With rev-vdW-DF2, we obtain for adsorbed cyclo-C(O)CCH2CHCCCH2CH2 on the (100) surface of iridium a net Bader charge of the adsorbate of -0.92 e, an adsorption-induced work function shift Δφ for a surface area of 1.19 nm² per adsorbate of -1.06 eV and an ω_max of the adsorbate (harmonic) of 3038 cm⁻¹.